crystal  space group  system  functional  result
rhombohedral ordered Sn0.5Ge0.5  R-3m  +1% biaxial strain parallel to (0001)  GFN1-xTB (tight binding)  strain energy 1.469 meV per atom; average in-plane stress (tensile positive) 0.741 GPa
tetragonal Zn3S2Te  I-4m2  +3.6% equibiaxial strain in (001), other strain components zero  r2SCAN  strain energy 24.08 meV per atom; average in-plane stress (tensile positive) 4.581 GPa
rhombohedral Zn2AlBiO6  R3  -1% biaxial strain parallel to (11-20)  PBEsol  strain energy 1.760 meV per atom; average in-plane stress (tensile positive) -2.646 GPa
YAP (yttrium monoaluminate)  -  -2.4% biaxial strain parallel to (001)  r2SCAN  strain energy 14.49 meV per atom; average in-plane stress (tensile positive) -9.829 GPa
MgZnSeS  P1  +2.4% biaxial strain in the (001) plane  r2SCAN  strain energy 7.632 meV per atom; average in-plane stress (tensile positive) 2.280 GPa
trigonal B3P2Sb  P3m1  -1% biaxial strain parallel to (0001)  PET-OMat-S (machine-learned potential)  strain energy 2.818 meV per atom; average in-plane stress (tensile positive) -3.299 GPa
tetragonal MgZn4Se2Te3  I-4m2  +2.4% uniaxial deformation along [001], cell otherwise fixed  SevenNet-l3i5 (machine-learned potential)  strain energy 2.922 meV per atom; uniaxial stress (tension positive) 1.403 GPa
In2Te5  C2/m  +1.5% uniaxial strain along [010]  LDA  strain energy 1.076 meV per atom; uniaxial stress (tension positive) 0.713 GPa
Ruddlesden-Popper distrontium titanate  I4/mmm  +0.75% [001]/[110] shear strain  r2SCAN  strain energy 0.173 meV per atom; σ_shear 0.544 GPa
tetragonal SnSi2Ge3  I-4m2  uniaxial strain ∥ [001]: +1%  GFN1-xTB (tight binding)  strain energy 0.476 meV per atom; uniaxial stress (tension positive) 0.622 GPa
AgCuZnSiSe4  I-4  -0.5% biaxial strain in the (100) plane  r2SCAN  strain energy 0.244 meV per atom; average in-plane stress (tensile positive) -0.353 GPa
L12 TiCo3  Pm-3m  +1.5% equibiaxial strain in (001), other strain components zero  MEAM (force field)  strain energy 6.796 meV per atom; average in-plane stress (tensile positive) 5.994 GPa
GeSi2  P-3m1  +3% biaxial strain in the (0001) plane, other dimensions held  PET-OMat-S (machine-learned potential)  strain energy 22.37 meV per atom; average in-plane stress (tensile positive) 5.271 GPa
rhombohedral CaNiF6  R-3  uniaxial strain ∥ [1-100]: +4.5%  AM05  strain energy 0.662 meV per atom; uniaxial stress (tension positive) 0.956 GPa
FrKI2  R-3m  +3% biaxial strain in the (0001) plane, other dimensions held  BEEF-vdW  strain energy 5.734 meV per atom; average in-plane stress (tensile positive) 0.529 GPa
rhombohedral ordered CdS0.4Se0.6  R3m  +1% equibiaxial strain in (0001), other strain components zero  r2SCAN  strain energy 2.117 meV per atom; average in-plane stress (tensile positive) 1.204 GPa
monoclinic RbKCaSnO4  P2/m  +1.5% biaxial strain parallel to (001)  r2SCAN  strain energy 4.359 meV per atom; average in-plane stress (tensile positive) 2.961 GPa
tetragonal lead(II) titanate  P4mm  uniaxial strain ∥ [110]: -0.75%  SevenNet-l3i5+D3(BJ) (machine-learned potential)  strain energy 0.298 meV per atom; uniaxial stress (tension positive) -0.903 GPa
orthorhombic Al2In2PAsSb2  Fmm2  uniaxial strain ∥ [100]: +2%  r2SCAN+D3(BJ)  strain energy 2.918 meV per atom; uniaxial stress (tension positive) 1.677 GPa
In2Ga3P2As3  Imm2  -1% biaxial strain in the (001) plane  r2SCAN  strain energy 1.677 meV per atom; average in-plane stress (tensile positive) -1.139 GPa
monoclinic HfSnPt2Se8  P2/m  uniaxial strain ∥ [100]: -2.4%  rVV10  strain energy 3.715 meV per atom; uniaxial stress (tension positive) -2.007 GPa
rhombohedral InGa5BAs7  R3m  uniaxial strain ∥ [0001]: -1.5%  r2SCAN+rVV10  strain energy 2.465 meV per atom; uniaxial stress (tension positive) -2.360 GPa
Ga3P2As  P3m1  -0.75% biaxial strain in the (0001) plane  GFN1-xTB (tight binding)  strain energy 1.160 meV per atom; average in-plane stress (tensile positive) -1.103 GPa
rhombohedral LiMgH3  R3c  +2.25% [11-20]/[1-100] shear strain  PBEsol  strain energy 0.472 meV per atom; σ_shear 0.728 GPa